{"compound": "Sr-hardystonite (strontium zinc silicate)", "method": "r2SCAN meta-GGA", "net magnetic moment μ [μB/atom]": 0.0}
{"compound": "BeSc2Te4", "space_group": "Pnma, #62", "method": "r2SCAN+rVV10", "net magnetic moment μ [μB/atom]": 0.0}
{"compound": "Ti2PTe2", "space_group": "P-3m1", "method": "r2SCAN+rVV10", "net magnetic moment μ [μB/atom]": 0.0}
{"compound": "GaO3Sc", "space_group": "Pna2_1, #33", "method": "r2SCAN meta-GGA", "net magnetic moment μ [μB/atom]": 0.0}
{"compound": "C2Hf2MgN2Zr", "space_group": "I4/mmm, #139", "method": "r2SCAN meta-GGA", "net magnetic moment μ [μB/atom]": 0.0}
{"compound": "Cs11Ge16KMg2", "space_group": "P2_1, #4", "method": "r2SCAN meta-GGA", "net magnetic moment μ [μB/atom]": 0.0}
{"compound": "Be2GeTe4", "space_group": "P-42c", "method": "r2SCAN+rVV10", "net magnetic moment μ [μB/atom]": 0.0}
{"compound": "α-molybdenum ditelluride", "method": "vdW-DF-cx", "net magnetic moment μ [μB/atom]": 0.0}
{"compound": "copper aluminum ditelluride", "space_group": "I-42d, #122", "method": "r2SCAN+rVV10", "net magnetic moment μ [μB/atom]": 0.0}
{"compound": "Al2GaInSb4", "space_group": "I-42m, #121", "method": "HSE06+D3", "net magnetic moment μ [μB/atom]": 0.0}
{"compound": "FeInMn2PdRh3", "space_group": "Pmn2_1, #31", "method": "r2SCAN meta-GGA", "net magnetic moment μ [μB/atom]": 1.7}
{"compound": "Li5NbO5", "space_group": "C2/m", "method": "r2SCAN meta-GGA", "net magnetic moment μ [μB/atom]": 0.0}